Calculated properties

## monoclinic Fe₄O₅ in P2₁, monoclinic, gap: own, wavelength: 589, thickness: 30
r2SCAN+U with independent particles and r2SCAN+U's gap, where absorption reaches 1 per μm results
remark: by direct transitions alone, 0.41 eV above the indirect gap
photon energy at α = 1 × 10⁴ cm⁻¹: 1.34 eV

## monoclinic GdCr₂SbO₆ in Pc, monoclinic, gap: HSE06, wavelength: 589, thickness: 500
r2SCAN with independent particles and HSE06's gap, where absorption reaches 1 per μm results
remark: by direct transitions alone, 0.29 eV above the indirect gap
photon energy at α = 1 × 10⁴ cm⁻¹: 3.65 eV

## monoclinic cupric oxide in P2₁/c, monoclinic
r2SCAN+U with independent particles and r2SCAN+U's gap, where absorption reaches 1 per μm results
remark: by direct transitions alone, 0.18 eV above the indirect gap
photon energy at α = 1 × 10⁴ cm⁻¹: 1.69 eV